compound  space group  system  functional  defect formation energy [eV]
tetragonal Sr$_2$AsH  P4/mmm  neutral As vacancy (V$_{\mathrm{As}}$), 32-atom cell, from the pure elements  SevenNet-0 (machine-learned potential)  2.6
rhombohedral PtRh  R$\bar{3}$m  neutral Rh-on-Pt antisite defect (Rh$_{\mathrm{Pt}}$), 32-atom cell, Rh-rich  PBEsol  -0.1